Calculated properties

When ZrGe2 [P6_222, #180] is calculated with r2SCAN meta-GGA, the density of states within about 0.2 eV of the Fermi level is 0.389 states/eV per atom, the shear modulus (Hill average) is 91.92 GPa, the Young's modulus (Hill average) is 219.9 GPa, the elastic constant C11 is 245.7 GPa, the elastic constant C12 is 50.28 GPa and the elastic constant C13 is 44.93 GPa. We ran DFT (PBEsol) on a nanosheet of NbWTe4 (uniaxial strain εyy = +2%, y in-plane and ⊥ shortest lattice vector) and found that its density of states within about 0.2 eV of the Fermi level is 0.718 states/eV per atom, its energy relative to the unstrained cell is 3.448 meV/atom and its uniaxial stress, positive in tension is 1.500 N/m. We ran DFT (PBEsol) on Fe3Co2 [P-3m1] (-4.5% biaxial strain in the (0001) plane) and found that its density of states within about 0.2 eV of the Fermi level is 0.717 states/eV per atom, its spin polarisation near the Fermi level is -36.15 %, its largest spin moment on one atom is 2.689 μB and its mean in-plane stress, positive in tension is -15.69 GPa. When Sc4S3 [Cmmm, #65] is calculated with rMS-RPBEl, the density of states within about 0.2 eV of the Fermi level is 0.478 states/eV per atom. We ran DFT (PBEsol) on VCr2Mn3 [P4/mmm, #123] and found that its density of states within about 0.2 eV of the Fermi level is 1.339 states/eV per atom. We ran rMS-RPBEl on FePt2Ni [P4/mmm, #123] and found that its density of states within about 0.2 eV of the Fermi level is 0.659 states/eV per atom, its mean Fermi velocity is 4.139 10⁵ m/s, its spin polarisation near the Fermi level is -55.08 % and its largest spin moment on one atom is 3.347 μB. We ran r2SCAN meta-GGA on Pt3Ni5 [P4/mmm, #123] and found that its density of states within about 0.2 eV of the Fermi level is 1.234 states/eV per atom, its spin polarisation near the Fermi level is -71.87 % and its largest spin moment on one atom is 0.849 μB. When θ-Al2Cu [I4/mcm] (-2.25% uniaxial strain along [100]) is calculated with r2SCAN meta-GGA, the density of states within about 0.2 eV of the Fermi level is 0.318 states/eV per atom, the energy relative to the unstrained cell is 3.282 meV/atom and the uniaxial stress, positive in tension is -3.265 GPa. We ran r²SCAN+rVV10 on TaPt2S2Se4 [P3m1] (+2% uniaxial strain along [11-20]) and found that its density of states within about 0.2 eV of the Fermi level is 0.261 states/eV per atom. When CoSc2O [R-3m] (-3% uniaxial strain along [0001]) is calculated with DFT (PBEsol), the density of states within about 0.2 eV of the Fermi level is 0.655 states/eV per atom, the mean Fermi velocity is 3.341 10⁵ m/s, the energy relative to the unstrained cell is 7.432 meV/atom and the uniaxial stress, positive in tension is -6.290 GPa. We ran r2SCAN meta-GGA on Nb3Si2 [P4/mbm, #127] (ε_biax = -0.8% in the (100) plane) and found that its density of states within about 0.2 eV of the Fermi level is 0.636 states/eV per atom, its energy relative to the unstrained cell is 2.437 meV/atom and its mean in-plane stress, positive in tension is -2.902 GPa. When Ru2Co3Pd2 [C2/m] (on the lattice of Fe2Co3Pd2) is calculated with r2SCAN meta-GGA, the density of states within about 0.2 eV of the Fermi level is 0.982 states/eV per atom, the spin polarisation near the Fermi level is -29.34 % and the largest spin moment on one atom is 1.981 μB. We ran BEEF-vdW on KRhCl6 [R-3, #148] (remark: doubtful: a missing or small moment may come from starting with too little spin, or none) and found that its density of states within about 0.2 eV of the Fermi level is 1.338 states/eV per atom. When MnPt7 [Cmmm, #65] is calculated with optPBE-vdW, the density of states within about 0.2 eV of the Fermi level is 1.206 states/eV per atom, the spin polarisation near the Fermi level is 21.07 % and the largest spin moment on one atom is 3.623 μB. When Sr2InBi5 [I4/mmm, #139] is calculated with r2SCAN meta-GGA, the density of states within about 0.2 eV of the Fermi level is 0.549 states/eV per atom. We ran DFT (PBEsol) on Al3In2N2Sb3 [Cm, #8] and found that its density of states within about 0.2 eV of the Fermi level is 0.116 states/eV per atom. When ZrCo4Cu [F-43m] (spins tetrahedral) is calculated with DFT-LDA, the density of states within about 0.2 eV of the Fermi level is 1.863 states/eV per atom, the largest spin moment on one atom is 0.023 μB and the energy relative to the parallel start is 19.61 meV per Co atom. We ran r²SCAN-L on K2BiRuO6 [Fm-3m, #225] and found that its density of states within about 0.2 eV of the Fermi level is 0.516 states/eV per atom, its spin polarisation near the Fermi level is 88.24 % and its largest spin moment on one atom is 0.712 μB. We ran vdW-DF-C09 on Rh3IrAl4 [P4/mmm, #123] (2.5 GPa) and found that its density of states within about 0.2 eV of the Fermi level is 0.299 states/eV per atom. We ran N12 on Mo4N3 [I4/mmm, #139] (in the Ti4N3 lattice) and found that its density of states within about 0.2 eV of the Fermi level is 0.839 states/eV per atom. When V2CrMo [P4/mmm] is calculated with r2SCAN meta-GGA, the density of states within about 0.2 eV of the Fermi level is 0.868 states/eV per atom, the mean Fermi velocity is 5.009 10⁵ m/s, the shear modulus (Hill average) is 56.46 GPa, the Young's modulus (Hill average) is 156.7 GPa, the elastic constant C11 is 306.4 GPa and the elastic constant C12 is 235.4 GPa. When Y4AsSb2Se [P2/m, #10] is calculated with MS-PBEl, the density of states within about 0.2 eV of the Fermi level is 0.234 states/eV per atom. When ZrVS2 [Pmma, #51] is calculated with DFT (PBEsol), the density of states within about 0.2 eV of the Fermi level is 0.795 states/eV per atom, the spin polarisation near the Fermi level is 6.71 % and the largest spin moment on one atom is 0.139 μB. When Nb3W4Mo [P4/mmm, #123] is calculated with SCAN+rVV10, the density of states within about 0.2 eV of the Fermi level is 0.460 states/eV per atom.